When the band of the antisymmetric N-C stretch of CH3 bonded to N (one mode per cell) at the reacting site after the step N-H* + SiMe3(NMe2) → N-SiMe2(NMe2)* + CH4 on β-Si3N4(0001) with surface densities of 6.0 nm⁻² for NH2 and 6.0 nm⁻² for NH (1.5 nm² cell) is calculated with rev-vdW-DF2 (remark: not checked against measurements; the product may have lower forms), the infrared intensity per cell for polarization perpendicular to the surface is 3.8 km/mol.